According to rev-vdW-DF2, MoO2Br2 on the (321) surface of molybdenum precovered with 7.2 CO species per nm² (supercell area of 1.11 nm²) (remark: the layer rearranges into a higher form than its reference, and a lower one may exist; it may split as it lands) has a net Bader charge of the adsorbate of -1.89 e, a work function change upon adsorption, ΔΦ of 0.03 eV and a highest harmonic wavenumber of the adsorbate of 535 cm^-1.

At the r²SCAN molecular dynamics level, the recoil ejection of F from the surface of AlN(0001) surface with F at three-quarter coverage with respect to the top Al layer (outward normal impulse on the fluorine atom, bound to the surface via 2 aluminum neighbors and recessed 0.49 Å from the highest atom, 1.00 nm² simulation cell at 0 K) (remark: not checked against measurements; the fragment may still share charge with the slab where its flight was stopped) shows a threshold recoil energy Eth of 7.86 eV and an Eth(recoil)/E_removal(frozen atoms) of 1.10.